Calculated properties

According to transition-state theory on r²SCAN+rVV10 (no better than guessing on published processes), the initial uptake of dichlorobis(cyclopentadienyl)hafnium after the inhibitor bis(dimethylamino)dimethylsilane (100 Pa; a layer with a one-molecule gap in each cell wherever it stays) on clean Cu(111) compared with amorphous SiO2 with an OH density of 4.1 nm⁻² (at 10 Pa precursor) (remark: this method missed its lab check on sticking probabilities; first steps on ideal surfaces, not a film's selectivity; one patch of a glass that a learned potential made; the limits are for a further step that takes 1 s or no time; the reference surface relaxed to a lower form; the slab has a lower form; this approach missed its lab check on selectivity; uptake on Cu(111) may be too high; uptake on SiO2 may be too high) has a lower bound on log10 of the ratio of uptake rates, Cu(111) to SiO2, at 150 °C of 7.6, a lower bound on log10 of the ratio of uptake rates, Cu(111) to SiO2, at 250 °C of 4.5, a lower bound on log10 of the ratio of uptake rates, Cu(111) to SiO2, at 350 °C of 3.9, a log10(uptake rate on Cu(111) / uptake rate on SiO2) at 150 °C, upper limit of 10.7, a log10(uptake rate on Cu(111) / uptake rate on SiO2) at 250 °C, upper limit of 9.8 and a log10(uptake rate on Cu(111) / uptake rate on SiO2) at 350 °C, upper limit of 8.9.